amorphous form of InGaZnO4, Zn atom (bonded to 4 O; 2.89 Å from the defect) at an O vacancy (charge 0; the missing O was bonded to 2 In and 1 Zn; nearest metals In at 1.8 Å, In at 1.8 Å, Zn at 2.9 Å, Zn at 3.4 Å and Ga at 3.6 Å) | DFT-r2SCAN (remark: not checked against measurements; a learned potential made the glass; with the core hole its sign may differ) | initial-state Zn 1s core-level shift (CLS) from the mean Zn binding energy in the defect-free film 0.13 eV | defect-induced initial-state shift in the Zn 1s binding energy of the same atom 0.48 eV